Simulation summary

rhombohedral KZn4P3 (R-3m) / GGA-PBEsol / E_f -0.30 eV per atom
monoclinic TiSnPt2S7Te (Cm) / MACE-MPA-0+D3(BJ) (machine-learned potential) / atomic volume 20.8 Å³ per atom
orthorhombic Nb3Ru4Al (Cmmm) / AM05 / DOS within ~0.2 eV of EF 0.812 states/eV per atom
rhombohedral MnAlO3 (R-3) / r2SCAN+rVV10 (remark: not the ground state) / DOS within ~0.2 eV of EF 0.563 states/eV per atom / spin polarization near the Fermi level 100 % / largest atomic spin magnetic moment 3.576 μ_B
tetragonal CuPN2 (I-42d), -2.4% equibiaxial strain in (110) / HSE / calculated band gap 3.21 eV
NbPtCu4 (F-43m), +0.8% biaxial strain in the (110) plane / GGA-PBEsol / lowest zone-centre optic mode frequency (negative when imaginary) 95.92 cm⁻¹
hexagonal HfV2N3 (P-6m2) / HSE / atomic volume 9.4 Å³ per atom
Ba2CdO3 (P-3m1) / EV93 / ⟨ε∞⟩ 4.662 / long-wavelength index of refraction (isotropic average) 2.159 / extraordinary minus ordinary refractive index -0.063
cubic BaSrCrTaO6 (F-43m) / r²SCAN (remark: not the ground state) / me* 0.59 m₀
rhombohedral FeNiF6 (R-3) / PET-OMat-S (machine-learned potential) (remark: without LO-TO splitting) / highest-frequency Γ mode without LO–TO splitting 610 cm⁻¹
orthorhombic Sc2ZrN3 (Immm) / HSE / lowest zone-centre optic mode frequency (negative when imaginary) 217.8 cm⁻¹
orthorhombic Cu4Al3 (Immm) / PET-OMat-S (machine-learned potential) / lowest zone-centre optic mode frequency (negative when imaginary) 105.0 cm⁻¹
In3Al3NP5 (P3m1), at 3 GPa / r²SCAN / lowest zone-centre optic mode frequency (negative when imaginary) 38.40 cm⁻¹
trigonal Cd2HgSe2Te (P3m1) / GGA-PBEsol (remark: without LO-TO splitting) / highest-frequency Γ mode without LO–TO splitting 178 cm⁻¹
Cd5Se2Te3 (R3m) / Stillinger-Weber (force field) / atomic volume 31.4 Å³ per atom
rhombohedral MoRu4Co (R3), +1.6% equibiaxial strain in (0001) / HSE / calculated band gap 0.00 eV